First-principles data

H-covered Si(110) with one adatom bound to each topmost Si, etch step (*Si)(*SiH)SiF2 + HF(g) + NH3(g) → (*SiH)SiF3 + *SiH + NH3(g) (HF breaking the Si-Si back bond, with NH3 as the proton's relay; once the site has reacted with 1 HF), simulation box with 1.25 nm² in-plane area by transition-state theory on rev-vdW-DF2//r2SCAN+rVV10 (remark: r2SCAN+rVV10 missed its lab check on barriers) => log10 of the rate constant of crossing the barrier in s⁻¹ (from an intermediate, 25 °C) 9.1, log10 of the rate constant of crossing the barrier in s⁻¹ (from an intermediate, 250 °C) 10.6, log10 of the rate constant of crossing the barrier in s⁻¹ (from an intermediate, 600 °C) 11.4
Si0.5Ge0.5(100)(2×1) with one Cl per dimer atom, etch step (*Si)SiCl3 → *SiCl + SiCl2(g) (SiCl2 leaving; once the site has reacted with 2 Cl2), periodic surface cell, 1.22 nm² in area by transition-state theory on r2SCAN+rVV10 (remark: this method missed its lab check on barriers; includes the strain of a crowded layer; one random arrangement of the alloy; the products lie above the transition state) => log10 of the rate constant of crossing the barrier in s⁻¹ (25 °C) -1.1, log10 of the rate constant of crossing the barrier in s⁻¹ (250 °C) 5.1, log10 of the rate constant of crossing the barrier in s⁻¹ (600 °C) 8.4
α-quartz SiO2(0001) slab at a geminal hydroxyl coverage of 9.7 OH/nm², etch step (*O)2SiF(OH) + HF(g) + NH3(g) → (*O)2SiF2 + H2O(g) + NH3(g) (HF replacing OH, with NH3 as the proton's relay), simulation box with 1.44 nm² in-plane area by transition-state theory on RPBE//r2SCAN+rVV10 (remark: r2SCAN+rVV10 missed its lab check on barriers; a higher saddle may lie on the way; a lower adsorbed state, with the proton already passed, may exist; a proton is already shared or passed in the adsorbed state; the products lie above the transition state; the saddle covers only a later part of the step; the saddle may be that of another motion) => log10 of the rate constant of crossing the barrier in s⁻¹ (from the adsorbed state, 25 °C) 4.2, log10 of the rate constant of crossing the barrier in s⁻¹ (from the adsorbed state, 250 °C) 8.5, log10 of the rate constant of crossing the barrier in s⁻¹ (from the adsorbed state, 600 °C) 10.9